Calculated properties

r²SCAN run on La2MgCrO6 [P-1], He interstitial defect (remark: in a cell of 20 atoms) finished: binding energy of one added He atom = -1.99 eV, volume that one added He atom takes up = 6.6 Å³
r²SCAN run on ZrAl4C4 [P-3m1], He interstitial defect (remark: in a cell of 54 atoms) finished: binding energy of one added He atom = -1.82 eV, volume that one added He atom takes up = 3.1 Å³